Simulation summary

1. hematite (ferric oxide), under an applied pressure of 5 GPa: vdW-DF-cx (remark: doubtful: the result may owe much to the strain of another method's geometry) net magnetic moment μ 0.40 μ_B/atom [experiment: Fe2O3 (α (hematite), R-3c) at ambient pressure: saturation moment per atom = 0.002 μB (in a saturating field, along perpendicular to [111], weak ferromagnetic moment of canted antiferromagnet)]
2. IrF4 [Fdd2]: HSE12s net magnetic moment μ 0.20 μ_B/atom